Computed values

Within r2SCAN+rVV10, orthorhombic YGe (001)/orthorhombic NiGe (001), coincidence cell 2 is found to have a work of separation of 1.96 J m⁻², a shortest distance across the interface of 2.36 Å and a contact potential difference Φ(film) − Φ(substrate) of -1.33 eV.
cubic AuZn (100)/hexagonal ZnO (10-10) was studied in r2SCAN+rVV10 (remark: this method failed a lab check: work of separation), where its work of separation equals 1.92 J m⁻².
Fm-3m Au(100) on Imma Zn2SnO4(010) [spinel (110)] was studied in r2SCAN+rVV10 (remark: this method failed a lab check: work of separation), where its work of separation equals 1.45 J m⁻².
cubic NaCl (100)/defect chalcopyrite ZnIn<sub>2</sub>Se<sub>4</sub> (100) was studied in r2SCAN+rVV10, where its work of separation equals 0.161 J m⁻², its shortest distance across the interface equals 3.19 Å and its interfacial dipole equals -0.106 eV.
Within r2SCAN+rVV10, P-4m2 AlInAs2(100) [zincblende (110)] on Ibam Na3AgO2(110) is found to have a work of separation of 1.59 J m⁻², a shortest distance across the interface of 1.69 Å and an interfacial dipole of 2.62 eV.
Ir(111) on Ta2O5(111) (B-type pentoxide structure) was studied in r2SCAN+rVV10 (remark: this method failed a lab check: a work of adhesion's change between two substrates), where its work of separation equals 1.32 J m⁻², its work of adhesion W<sub>ad</sub> (at most 2γ_metal) equals 1.32 J m⁻² and its Young–Dupré contact angle equals 123 °.
cubic TaC (100)/cubic BaSnO<sub>3</sub> (100) was studied in r2SCAN+rVV10 (remark: this method failed a lab check: work of separation), where its work of separation equals 2.15 J m⁻².
Within r2SCAN+rVV10, trigonal HfS<sub>2</sub> (0001)/orthorhombic MgSiN<sub>2</sub> (100) is found to have a work of separation of 0.596 J m⁻², a shortest distance across the interface of 1.97 Å and an interfacial dipole of 0.928 eV.
Within r2SCAN+rVV10, cubic RbI (110)/rhombohedral RbTmO<sub>2</sub> (10-14) is found to have a work of separation of 0.419 J m⁻², a shortest distance across the interface of 2.89 Å and an interfacial dipole of 0.556 eV.
Within r2SCAN+rVV10, Fm-3m TiN(100) on P42/mnm ZnF2(100) (remark: this method failed a lab check: work of separation) is found to have a work of separation of 1.38 J m⁻².
Within r2SCAN+rVV10, α-W (110)/hexagonal TaB<sub>2</sub> (10-11) is found to have a work of separation of 4.66 J m⁻², a shortest distance across the interface of 2.32 Å and a contact potential difference Φ(film) − Φ(substrate) of 0.618 eV.
Within r2SCAN+rVV10, cubic NaBr (110)/cubic BeSe (110) is found to have a work of separation of 0.265 J m⁻², a shortest distance across the interface of 2.22 Å and an interfacial dipole of -0.696 eV.
Pm-3m LaAlO3(110) on R-3m GeSb2Te4(0001) was studied in r2SCAN+rVV10, where its work of separation equals 0.370 J m⁻², its shortest distance across the interface equals 3.18 Å and its interfacial dipole equals 0.0819 eV.
α-Al (110)/rhombohedral SrCN<sub>2</sub> (01-12), coincidence cell 2 was studied in r2SCAN+rVV10 (remark: this method failed a lab check: work of separation), where its work of separation equals 0.654 J m⁻².
hexagonal Tb (0001)/hexagonal Ru<sub>7</sub>B<sub>3</sub> (0001) was studied in r2SCAN+rVV10, where its work of separation equals 4.69 J m⁻², its shortest distance across the interface equals 2.75 Å and its contact potential difference Φ(film) − Φ(substrate) equals -1.42 eV.
Within r2SCAN+rVV10, P42/mnm SnO2(100) on Imm2 SrSi6N8(100) is found to have a work of separation of 3.56 J m⁻², a shortest distance across the interface of 1.61 Å and an interfacial dipole of 0.474 eV.
α-W (110)/zircon-type HfSiO<sub>4</sub> (110), coincidence cell 2 was studied in r2SCAN+rVV10 (remark: this method failed a lab check: work of separation), where its work of separation equals 1.67 J m⁻².
cubic InSb (110)/monoclinic SrAl<sub>4</sub>O<sub>7</sub> (001) was studied in r2SCAN+rVV10, where its work of separation equals 0.806 J m⁻², its shortest distance across the interface equals 2.13 Å and its interfacial dipole equals 0.258 eV.
B1 MgO (100)/tetragonal Ba<sub>3</sub>TiS<sub>5</sub> (001) was studied in r2SCAN+rVV10, where its work of separation equals 0.429 J m⁻², its shortest distance across the interface equals 2.53 Å and its interfacial dipole equals 0.0209 eV.
Within r2SCAN+rVV10, Pm-3m RbCaF3(100) on Fm-3m NaF(100) is found to have a work of separation of 0.834 J m⁻², a shortest distance across the interface of 2.30 Å and an interfacial dipole of -0.221 eV.
Within r2SCAN+rVV10, P-3m1 Sc2C(0001) on P4/mmm BaNb7O9(001) is found to have a work of separation of 2.34 J m⁻², a shortest distance across the interface of 2.15 Å and a contact potential difference Φ(film) − Φ(substrate) of 1.14 eV.
Fm-3m Ag(111) on Fm-3m K2S(111) was studied in r2SCAN+rVV10 (remark: this method failed a lab check: work of separation), where its work of separation equals 0.368 J m⁻².
tetragonal FeF<sub>2</sub> (101)/tetragonal NiF<sub>2</sub> (101) was studied in r2SCAN+rVV10, where its work of separation equals 1.75 J m⁻², its shortest distance across the interface equals 2.01 Å and its interfacial dipole equals -0.332 eV.
Within r2SCAN+rVV10, R-3m PdCoO2(0001) on Pmc21 AlGaN2(100) [wurtzite (11-20)] (remark: this method failed a lab check: work of separation) is found to have a work of separation of 3.49 J m⁻².